First-principles data

orthorhombic nickel monophosphide (Pbca, orthorhombic) | RPBE//rev-vdW-DF2 (remark: not checked against measurements) | harmonic enthalpy of formation at 298 K (from solid Ni and black phosphorus) -0.427 eV/atom
clean NiAl(110) surface, Cl atom (in Cl4W; bonded to W, and to Al of the surface; one of 4 alike) of reacted WCl6 (split into Cl4W (on Al and Ni) and 2 × Cl (on Al and Ni)), coverage 1.08 × 10¹⁴ cm⁻² | r2SCAN+rVV10 (remark: other products may be lower) | bond length Cl-W 2.37 Å | bond length Cl-Al (to the surface) 2.52 Å | height above the adsorbate-free surface's top heavy atom 2.6 Å
amorphous phase of In-Ga-Zn-O with 4:2:3 cation stoichiometry, Ga atom (neighbours O at 1.80, 1.80 and 1.86 Å; nearest metal Ga at 3.04 Å; 1.74 Å from the defect) at an O vacancy (charge +1; the missing O was bonded to 2 In and 1 Ga; nearest metals Ga at 1.7 Å, In at 2.0 Å, In at 2.1 Å, In at 3.1 Å and Ga at 3.2 Å) | HSE06 on r2SCAN geometries (remark: a learned potential made the glass; this form is never the stable one in HSE06) | net s spin on the atom (in its PAW sphere) 0.030 electrons | net p spin on the atom (in its PAW sphere) 0.045 electrons | net d spin on the atom (in its PAW sphere) 0.010 electrons
loss of one O atom from adsorbed HCHO to the Mo(321) surface, leaving CH2* and O* | harmonic transition-state theory on rev-vdW-DF2 (remark: this method missed its lab check on barriers) | log10 of the forward rate constant in s⁻¹ (200 °C) 11.1 | log10 of the forward rate constant in s⁻¹ (300 °C) 11.5 | log10 of the forward rate constant in s⁻¹ (400 °C) 11.7 | log10 of the backward rate constant in s⁻¹ (300 °C, per site at unit coverages) -1.1 | log10 of the reaction probability per collision from the gas (300 °C) 0.0
the product complex of the gas-phase ligand exchange HfCl4 + Si2H6 → HfHCl3 + SiH3SiH2Cl, singlet | ωB97X-D3(BJ) | Si-Cl distance (bond that the reaction forms) 2.12 Å | Si-Cl Mayer bond order (bond that the reaction forms) 0.94
gas-phase dissociative electron attachment e⁻ + SiMe2(CF3) → SiMe2 + CF3⁻ | r2SCAN-D4//ωB97X-D3(BJ) (remark: not checked against measurements) | thermochemical threshold energy at 0 K 1.31 eV
bare C54-TiSi2(001), surface Si atom (bonded to 2 Si and 4 Ti, and to In of the adsorbate; level with the adsorbate-free surface's top heavy atom; one of 2 alike) beside reacted InMe3 (split into C2H6In (on Si and Ti) and CH3 (on Si)), coverage 0.64 per nm² | r2SCAN on r2SCAN+rVV10 geometries (remark: the thin slab distorts; the surface is metastable, as it has a lower form; other products may be lower) | Bader charge of Si (ground state) -0.64 e | Bader charge of Si (with the core hole, counting its charge) -1.17 e | range of the initial-state Si 2p3/2 shifts over the like atoms (highest less lowest) 0.09 eV
low-density non-crystalline InGaZnO4 (mass density 5.53 g/cm³), In atom (bonded to 5 O at 2.05 to 2.34 Å), no defects, quench #7 | LAK on r2SCAN geometries (remark: such values missed their lab check, which had only other elements; a learned potential made the glass) | quadrupole coupling C_Q of ¹¹⁵In -271 MHz
gaseous HfEt, name: ethylhafnium | ωB97M-V//ωB97X-D3(BJ) (remark: not checked against measurements; spin-contaminated) | vertical ionization energy 6.29 eV | adiabatic ionization energy (the cation is rearranged) 6.26 eV
the gas-phase protolysis Ir(C2H4)2Cp + N2H4 → Ir(NH2NH)(C2H4)2 + CpH | transition-state theory with Eckart tunneling on PW6B95-D3(BJ)//ωB97X-D3(BJ) (remark: the same calculation in ωB97M-V missed its lab check on rates) | log10 of the rate constant in cm³ molecule⁻¹ s⁻¹ (100 °C, high-pressure limit) -35.9 | log10 of the rate constant in cm³ molecule⁻¹ s⁻¹ (200 °C, high-pressure limit) -31.5 | log10 of the rate constant in cm³ molecule⁻¹ s⁻¹ (300 °C, high-pressure limit) -28.6 | log10 of the rate constant in cm³ molecule⁻¹ s⁻¹ (400 °C, high-pressure limit) -26.5
OH-terminated amorphous SiO2 (4.1 OH nm⁻²), C atom (in C11H24HfN3; bonded to H, 2 C and Hf; one of 5 alike) of reacted HfCp(NMe2)3 (turned into C11H24HfN3 (with H from the slab, on O)), coverage 0.69 × 10¹⁴ cm⁻² | r2SCAN ΔSCF on r2SCAN+rVV10 geometries (remark: not checked against measurements; one small patch, and a learned potential made the glass; the surface is metastable, as it has a lower form; other products may be lower) | core-level C 1s binding-energy shift (relative to C bonded to H, 2 C and Hf in gaseous HfCp(NMe2)3) 0.23 eV | initial-state part of the C 1s shift (relative to C bonded to H, 2 C and Hf in gaseous HfCp(NMe2)3) 0.75 eV | final-state (screening) part of the C 1s shift (relative to C bonded to H, 2 C and Hf in gaseous HfCp(NMe2)3) -0.52 eV
fluorosilicate glass (SiOF) with 7% F (modelled as Si36F8O68), reaction Si-O + HF → Si-F + H-O of one molecule with one Si-O bond, at one 1.63 Å bond picked for a low product, with the attacked Si bonded to 4 O, and the leaving O to 2 Si at an angle of 123° to the bond | r2SCAN+rVV10 (remark: the glass is a bond-switching model) | zero-point correction to the energy of the molecule beside the bond before it reacts (relative to the free gas and the empty glass) 0.08 eV | zero-point correction to the transition-state energy (relative to the free gas and the empty glass) -0.01 eV | zero-point correction to the reaction energy (from the free gas and the empty glass) 0.10 eV
diamond cubic silicon, aluminum interstitial, most stable geometry for each charge state | HSE06 | transition level above the valence band top at a hydrostatic volume change of -1.5% (+2/+1) 0.188 eV | transition level above the valence band top at a hydrostatic volume change of +1.5% (+2/+1) 0.184 eV | transition level above the valence band top at -2% biaxial strain in the (001) plane (+2/+1) 0.079 eV | transition level above the valence band top at +2% biaxial strain in the (001) plane (+2/+1) 0.000 eV | transition level above the valence band top at -1% strain under uniaxial stress along [110] (+2/+1) 0.111 eV | transition level above the valence band top at +1% strain under uniaxial stress along [110] (+2/+1) 0.143 eV
monoclinic Al8Mo3 intermetallic (C2/m, monoclinic), monocrystalline with (100) top facet, current flow in the plane of that facet and normal to [010], zero surface specularity | r2SCAN + a Boltzmann size-effect model (remark: not checked against measurements; its bulk resistivity comes from a calculation that missed its lab check; it has a gap in HSE06, so may be no metal) | thin-film resistivity at 295 K (5 nm thick) 681 μΩ cm | thin-film resistivity at 295 K (10 nm thick) 465 μΩ cm | thin-film resistivity at 295 K (20 nm thick) 339 μΩ cm
orthorhombic lanthanum osmium boride (LaOs2B2) (Fddd, orthorhombic), r2SCAN-optimized geometry with lattice parameters a < b < c | PBEsol | product ρλ of resistivity and mean free path (constant mean free path, along a) 41.6 ×10⁻¹⁶ Ω m² | product ρλ of resistivity and mean free path (constant mean free path, along b) 20.5 ×10⁻¹⁶ Ω m² | product ρλ of resistivity and mean free path (constant mean free path, along c) 20.0 ×10⁻¹⁶ Ω m² | product ρλ of resistivity and mean free path (constant mean free path, from the conductivity's mean over directions) 24.4 ×10⁻¹⁶ Ω m²
polar orthorhombic ZrO2 whose cation sites are 12.5% Y and 6.25% Ti, with 3.12% of the O sites vacant to compensate, σ = 0, single SQS configuration, Zr26Y4Ti2O62 | HSE06 (remark: the polar phase is strongly distorted) | mean static permittivity (at fixed strain) 26.7 | static permittivity along the long axis a (at fixed strain) 22.2 | static permittivity along b (at fixed strain) 27.4 | static permittivity along the polar axis c (at fixed strain) 30.5
H_i in a-In-Zn-O (In:Zn = 2:1), 168-atom supercell, sample 7 | HSE06 + transition-state theory with r2SCAN prefactors (remark: a learned potential made the glass; the activation energy is too high, to judge by measurements) | activation energy of the defect's diffusivity (charge +1, 100 to 400 °C) 1.21 eV | log10 of the diffusivity's Arrhenius prefactor in cm²/s (charge +1, 100 to 400 °C) -1.8
solid Al(C8H19N2)Cl2 (C8H19N2 has SMILES CN(C)CC[N-]C(C)(C)C), crystal of discrete molecules, P21, 2 f.u. per primitive cell | rev-vdW-DF2 (remark: this method missed its lab check on differences between like compounds; this functional's sublimation energies depend on the pseudopotentials) | static sublimation energy (no vibrations) 114.0 kJ/mol | sublimation enthalpy at 298 K (estimated as the static energy minus 2RT) 109.0 kJ/mol | energy to separate the crystal into unrelaxed molecules 120.2 kJ/mol | energy change of a free molecule on relaxing from its shape in the crystal -6.2 kJ/mol
gas-phase dissociation PH2(OiPr) → PH2 + OiPr | CCSD(T)//ωB97X-D3(BJ) (remark: not checked against measurements) | bond dissociation energy at 0 K 3.44 eV
isolated system of one neutral iron atom and one neutral lead atom, lowest potential curve found, separated-atom asymptote set to zero | scalar-relativistic ωB97M-V (remark: not checked against measurements) | interaction energy (0.8 Å apart) 476.2 eV | interaction energy (0.9 Å apart) 296.4 eV
dipolar dissociation (DD) of an isolated AlCl2(NC4H8) molecule by electron impact to give AlCl2⁻ and isomerized NC4H8⁺, ligand: pyrrolidino | B2GP-PLYP-D3(BJ)//ωB97X-D3(BJ) (remark: not checked against measurements) | thermochemical threshold energy at 0 K 6.92 eV
alpha-germanium, substitutional yttrium, off-centre Y configuration, q = -1, n_def = 1 × 10^20 cm^-3, phonon–electron scattering omitted | r2SCAN + T-matrix and Boltzmann transport (remark: this method missed its lab check on dopants that give free carriers; rough, as an atom is too loosely held to be harmonic) | reduction of the lattice thermal conductivity at 300 K 66 % | added thermal resistivity at 300 K 32 m K/kW
hydrogen-containing Σ = 3 (111)[1-10] symmetrical tilt (coherent twin) boundary in face-centred cubic Cu, interstitial impurity, 3.01 impurity atoms per nm² | LAK + Landauer transport (remark: the same calculation in r2SCAN missed its lab check on pure metals' clean boundaries; the solute hardly binds there; the solute's site lies off the boundary plane; may not be converged) | specific resistance added to the clean boundary's 0.0639 fΩ m² | specific resistance 0.0896 fΩ m² | mean electron reflection probability 9.08 % | Landauer conductance per area 1.014 ×10¹⁵ S/m²
an isolated pair of neutral C and Tl atoms, lowest electronic state found, relative to the separate atoms | scalar-relativistic LDA (remark: not checked against measurements; lacks spin-orbit coupling, which matters here) | interaction energy (1.4 Å apart) 6.098 eV | interaction energy (1.5 Å apart) 2.493 eV | interaction energy (1.6 Å apart) 0.255 eV | interaction energy (1.8 Å apart) -2.150 eV | interaction energy (2 Å apart) -3.270 eV